Simulation summary

| crystal | case | method | remark | shortest bond length Hf-O [Å] | longest bond length Hf-O [Å] | bond length Hf-O (to the adsorbate) [Å] |
|---|---|---|---|---|---|---|
| clean monoclinic HfO<sub>2</sub>(001) slab | surface Hf atom (bonded to 5 O, and to O of the adsorbate; 0.8 Å below the adsorbate-free surface's top heavy atom; one of 2 alike) beside intact adsorbed O3, coverage 0.95 per nm² | r2SCAN+rVV10 | the surface is metastable, as it has a lower form; at best metastable, as a reacted form is lower; a bond of the surface opens | 2.02 | 2.24 | 2.17 |